DFT results

amorphous SiO2 with 4.1 Si-CH3 per nm², C atom (in a molecule with no bond to the surface; bonded to H and 2 N; C-N 1.32 to 1.36 Å) of intact adsorbed 1,2,4-triazole, coverage 0.69 per nm² / r2SCAN on r2SCAN+rVV10 geometries (remark: one small patch, and a learned potential made the glass) / ground-state Bader charge of C: 1.07 e / QTAIM charge of C in the presence of the core hole, including the hole's charge: -0.21 e / number of electrons gained by the adsorbate on core-hole formation from Bader analysis, which overestimates the charge transfer: 0.10